r2SCAN predicts that orthorhombic TaTiSi4 (F222, no. 22) has a DOS near E_F (about ±0.2 eV) of 0.246 states/eV per atom.
PBE predicts that a (100) slab of tetragonal MnNaP (P4/nmm, no. 129) (7.4 Å thick) has a DOS near E_F (about ±0.2 eV) of 0.635 states/eV per atom, a spin polarization near E_F of -55.75 % and a max. atomic spin moment m_s of 2.548 Bohr magnetons.
PBE predicts that the (0001) surface of Ni3Sn (P63/mmc) (4.2 Å film) has a DOS near E_F (about ±0.2 eV) of 1.392 states/eV per atom.
PBEsol predicts that a (110) slab of L10 FeNi (P4/mmm, no. 123) (8.9 Å thick) has a DOS near E_F (about ±0.2 eV) of 0.887 states/eV per atom, a spin polarization near E_F of -65.66 % and a max. atomic spin moment m_s of 2.967 Bohr magnetons.